{"formula": "PrMn4Al8 intermetallic", "sg": "I4/mmm", "xc": "r2SCAN meta-GGA", "mean net atomic charge of Pr from Bader analysis [e]": 1.30, "mean net atomic charge of Mn from Bader analysis [e]": -0.94, "mean net atomic charge of Al from Bader analysis [e]": 0.31}
{"formula": "Bi2Ge2Te5", "sg": "R3m", "xc": "r2SCAN+rVV10", "mean net atomic charge of Bi from Bader analysis [e]": 0.74, "mean net atomic charge of Ge from Bader analysis [e]": 0.38, "mean net atomic charge of Te from Bader analysis [e]": -0.45}
{"formula": "C12H20OS4", "sg": "P-1", "xc": "r2SCAN+rVV10", "mean net atomic charge of C from Bader analysis [e]": -0.04, "mean net atomic charge of H from Bader analysis [e]": 0.03, "mean net atomic charge of O from Bader analysis [e]": -1.32, "mean net atomic charge of S from Bader analysis [e]": 0.33}
{"formula": "Zr4RhCu intermetallic", "sg": "P4/mmm", "xc": "r2SCAN meta-GGA", "mean net atomic charge of Zr from Bader analysis [e]": 0.81, "mean net atomic charge of Rh from Bader analysis [e]": -1.70, "mean net atomic charge of Cu from Bader analysis [e]": -1.20}
{"formula": "Ag2SnV3S6", "sg": "P-62m", "xc": "r2SCAN meta-GGA", "mean net atomic charge of Ag from Bader analysis [e]": 0.17, "mean net atomic charge of Sn from Bader analysis [e]": 0.55, "mean net atomic charge of V from Bader analysis [e]": 1.43, "mean net atomic charge of S from Bader analysis [e]": -0.87}
{"formula": "SrCo4Si6", "sg": "I-42m", "xc": "r2SCAN meta-GGA", "mean net atomic charge of Sr from Bader analysis [e]": 1.26, "mean net atomic charge of Co from Bader analysis [e]": -0.67, "mean net atomic charge of Si from Bader analysis [e]": 0.24}
{"formula": "NaCu2HfCl8 (sodium copper hafnium chloride)", "sg": "P-1", "xc": "r2SCAN+U+rVV10", "mean net atomic charge of Na from Bader analysis [e]": 0.87, "mean net atomic charge of Cu from Bader analysis [e]": 0.83, "mean net atomic charge of Hf from Bader analysis [e]": 2.50, "mean net atomic charge of Cl from Bader analysis [e]": -0.63}
{"formula": "Fe3(PO4)2(OH)3", "sg": "Pbcn", "xc": "r2SCAN+U", "mean net atomic charge of Fe from Bader analysis [e]": 2.02, "mean net atomic charge of H from Bader analysis [e]": 0.63, "mean net atomic charge of P from Bader analysis [e]": 3.88, "mean net atomic charge of O from Bader analysis [e]": -1.43}
{"formula": "Ho2Nb3Ge4 (holmium niobium germanide)", "sg": "Pnma", "xc": "r2SCAN meta-GGA", "mean net atomic charge of Ho from Bader analysis [e]": 1.47, "mean net atomic charge of Nb from Bader analysis [e]": 0.77, "mean net atomic charge of Ge from Bader analysis [e]": -1.32}
{"formula": "ScHf3 intermetallic", "sg": "P63/mmc", "xc": "r2SCAN meta-GGA", "mean net atomic charge of Sc from Bader analysis [e]": 1.27, "mean net atomic charge of Hf from Bader analysis [e]": -0.42}
{"formula": "Ce2Fe2O3S2", "sg": "I4/mmm", "xc": "r2SCAN meta-GGA", "mean net atomic charge of Ce from Bader analysis [e]": 2.10, "mean net atomic charge of Fe from Bader analysis [e]": 1.15, "mean net atomic charge of O from Bader analysis [e]": -1.32, "mean net atomic charge of S from Bader analysis [e]": -1.27}
{"formula": "C8H10O3", "sg": "P21", "xc": "r2SCAN+rVV10", "mean net atomic charge of C from Bader analysis [e]": 0.23, "mean net atomic charge of H from Bader analysis [e]": 0.17, "mean net atomic charge of O from Bader analysis [e]": -1.21}